Simulation summary

Ag₂Sc₂Te₃Se [Pc, monoclinic] was studied in DFT (PBEsol) (remark: doubtful: two programs disagree under PBEsol), where its directionally averaged hole effective mass (harmonic mean) equals 1.657 m₀.
Within DFT (LDA), carbon tetrafluoride phase II (at 1.5 gigapascals) (remark: doubtful) is found to have a directionally averaged hole effective mass (harmonic mean) of 7.261 m₀.
TiSi₃O₈ [P2/m, monoclinic] (+0.5% equibiaxial strain in (001)) was studied in DFT (r2SCAN), where its directionally averaged hole effective mass (harmonic mean) equals 1.520 m₀, its strain energy Es equals 0.592 meV/atom and its mean in-plane stress σ∥ (positive = tensile) equals 2.582 GPa.
Within DFT (PBEsol), Hg2Mg3S4Se [R3m] (+4.5% shear strain between [11-20] and [0001]) is found to have a directionally averaged hole effective mass (harmonic mean) of 0.249 m₀, a strain energy Es of 2.230 meV/atom and a shear component of the stress tensor of 0.651 GPa.
Na₂InBiI₆ [R3, rhombohedral] was studied in DFT (r2SCAN), where its directionally averaged hole effective mass (harmonic mean) equals 0.465 m₀.
Within DFT (r2SCAN), SrGaTaO5 [C2/c] (-1.5% uniaxial strain along [010]) is found to have a directionally averaged hole effective mass (harmonic mean) of 2.651 m₀, a strain energy Es of 2.108 meV/atom and an applied uniaxial stress (σ > 0 for tension) of -3.111 GPa.
HfTeSe₄ [P2/m, monoclinic] was studied in r2SCAN+rVV10 (remark: doubtful), where its directionally averaged hole effective mass (harmonic mean) equals 0.283 m₀.
In4SiS4 [Cc] (+2% uniaxial strain along [010], other dimensions held) was studied in DFT (PBEsol), where its directionally averaged hole effective mass (harmonic mean) equals 0.296 m₀, its strain energy Es equals 1.121 meV/atom and its applied uniaxial stress (σ > 0 for tension) equals 0.791 GPa.
Within DFT (r2SCAN), Cs₂Pb₂AsP [R3m, rhombohedral] is found to have a directionally averaged hole effective mass (harmonic mean) of 0.452 m₀.
Within r2SCAN+rVV10, SrAl₂ZrO₆ [R32, rhombohedral] (remark: doubtful) is found to have a directionally averaged hole effective mass (harmonic mean) of 1.903 m₀.
Within GFN1-xTB (tight binding), 6H-SiC [P63mc] (+1.5% shear strain between [1-100] and [11-20]) is found to have a directionally averaged hole effective mass (harmonic mean) of 1.043 m₀, a strain energy Es of 1.085 meV/atom and a shear component of the stress tensor of 2.053 GPa. As measured, SiC (6H, P63mc) has a hole mass of 1 m_e (p-type, Hall measurements).
Within DFT (r2SCAN), C10H6Cl2N2S2 [P-1] (at 2 GPa) is found to have a directionally averaged hole effective mass (harmonic mean) of 4.607 m₀.
C₃H₆CrN₂O₆ [P2₁/m, monoclinic] (-2.25% (001) biaxial strain, out-of-plane dimension fixed) was studied in hybrid DFT (HSE06) (remark: doubtful), where its directionally averaged hole effective mass (harmonic mean) equals 4.162 m₀.
Within DFT (LDA), Cu₂ZrSe₂Te [Imm2, orthorhombic] (remark: doubtful) is found to have a directionally averaged hole effective mass (harmonic mean) of 0.634 m₀.
Within HSE06+D3, C5FeO5 [C2/c] (at 6 GPa) (remark: doubtful) is found to have a directionally averaged hole effective mass (harmonic mean) of 4.849 m₀.
Within DFT (r2SCAN), Ba₃HfMn₂O₉ [P3̄m1, trigonal] (strained +4.5% in shear between [0001] and [112̄0]) (remark: doubtful) is found to have a directionally averaged hole effective mass (harmonic mean) of 1.335 m₀.